First-principles data

With PET-OMAD-S (machine-learned potential), we obtain for tetragonal ZrNi2Si2 (I4/mmm, no. 139) an elastic constant C44 of 89.98 GPa, a Poisson's ratio (Hill average) of 0.323, a longitudinal speed of sound in a polycrystal of 6.259 km/s, a transverse speed of sound in a polycrystal of 3.198 km/s and an elastic Debye temperature of 448.8 K.
Calculations on Sc2BC2 (I4/mmm) with r2SCAN yield a volume of 11.8 Å³/atom.
Calculations on Ga2AlPAs2 (I-4m2) with PET-OMat-S (machine-learned potential) yield a volume of 22.7 Å³/atom.
With PET-OMat-S (machine-learned potential), we obtain for rock-salt calcium sulfide (+1.6% biaxial strain in (111), no Poisson relaxation) an energy relative to the unstrained cell of 4.682 meV/atom and a mean in-plane stress, positive in tension of 1.942 GPa.